DFT results

Crystal & Symmetry & Case & Theory & Remark & Calculated bandgap energy [eV] & expt. \\
\hline
orthorhombic AuRbTe & Pmma, #51 & - & DFT-PBE & - & 1.29 & - \\
Ge$_{2}$Sb$_{2}$S$_{5}$ & - & atomically thin sheet, 2L, parallel, top-layer S over bottom-layer Sb & DFT (LDA) & - & 0.52 & - \\
WS$_{2}$ & - & atomically thin sheet & rev-vdW-DF2 & - & 1.89 & - \\
GaInO3 & Cm & - & LAK & - & 2.07 & GaInO3 (β-Ga2O3 type, C2/m): band gap = 3.3 eV (approximate) \\
GeBi2SeTe3 & - & sheet, two layers, parallel, Se over Bi & DFT (LDA) & - & 0.00 & - \\
YNiIr & Imma & 1 + 1 superlattice & DFT-PBE & - & 0.00 & - \\
orthorhombic Al$_{3}$InAs$_{2}$P$_{2}$ & Pmm2, #25 & m/n superlattice, m = 2, n = 2 & DFT (r2SCAN) & - & 1.57 & - \\
trigonal ordered Ga$_{0.5}$Al$_{0.5}$As & P3m1, #156 & - & hybrid DFT (HSE06) & - & 1.62 & - \\
TiSe$_{2}$ & - & atomically thin sheet, 2L, parallel, top-layer Se over bottom-layer Ti & hybrid DFT (HSE06) & - & 1.06 & - \\
trigonal HfSeS & P3m1, #156 & m/n superlattice, m = 3, n = 3 & HSE06@PBE & - & 0.98 & - \\
In2IBr & Amm2 & 1 + 1 superlattice & HSE06@PBE & - & 1.18 & - \\
CdZnTe2 & P3m1 & - & MS2 & - & 1.08 & - \\
tetragonal ordered Hf$_{0.5}$Ti$_{0.5}$O$_{2}$ & I$\bar{4}$m2, #119 & m/n superlattice, m = 1, n = 1 & HSEsol & - & 3.67 & Hf0.5Ti0.5O2 (orthorhombic, Pbcn): optical gap = 3.42 eV (film, as deposited, indirect allowed transition, XPS Hf:Ti 0.48:0.52, optical absorption) \\
WSSe & - & atomically thin sheet, two monolayers stacked with a 180° twist, sulfur over hollow sites & vdW-DF-cx & - & 1.15 & - \\
tetragonal VGeO$_{4}$ & P$\bar{4}$2$_{1}$m, #113 & m/n superlattice, m = 2, n = 2 & DFT (r2SCAN) & - & 0.69 & - \\
monoclinic SnGeSeS & Pm, #6 & m/n superlattice, m = 1, n = 1 & DFT-PBEsol & doubtful & 0.36 & - \\